An ordered monolayer of the thiol C6H5F9S (R-SH → RS* + ½ H2, R = 1H,1H,2H,2H-perfluorohexyl) on Al(111) (clean surface) (areal density 2.42 nm⁻², 1-molecule supercell) was studied in BEEF-vdW on rev-vdW-DF2 geometries (remark: not checked against measurements; a thicker slab binds a little more weakly), where its reaction energy per molecule relative to the uncoated surface and gas-phase molecules (negative = favorable) equals -1.44 eV. Within rev-vdW-DF2, an ordered monolayer of the thiol C6H6S (R-SH → RS* + H*, R = phenyl, H* on a surface anion) on pristine α-Al2O3(1-102) (areal density 4.11 nm⁻², 2-molecule supercell) (remark: not checked against measurements) is found to have a reaction energy per molecule relative to the uncoated surface and gas-phase molecules (negative = favorable) of -1.58 eV and an energy change per unit area on reaction of the gas with the uncoated surface (negative if energy is released) of -6.5 eV/nm². Within r²SCAN+rVV10 on rev-vdW-DF2 geometries, an ordered monolayer of the silanetriol C12H28O3Si (O-H* + R-Si(OH)3 → O-Si(OH)2R* + H2O, R = dodecyl) on hydroxylated rutile SnO2(110), with 4.7 terminal OH and 4.7 bridging OH per nm² (areal density 4.66 nm⁻², 2-molecule supercell) (remark: not checked against measurements; sensitive to the slab's thickness; the silanes aren't cross-linked; includes a rearrangement of the surface) is found to have a reaction energy per molecule relative to the uncoated surface and gas-phase molecules (negative = favorable) of -1.25 eV. An ordered monolayer of the phosphonic acid C12H24F3O3P (R-PO(OH)2 → RPO3H* + ½ H2, R = 12,12,12-trifluorododecyl) on Au(111) (clean surface) (areal density 3.43 nm⁻², 1-molecule supercell) was studied in optB88-vdW on rev-vdW-DF2 geometries (remark: not checked against measurements; without the herringbone reconstruction), where its reaction energy per molecule relative to the uncoated surface and gas-phase molecules (negative = favorable) equals -1.90 eV.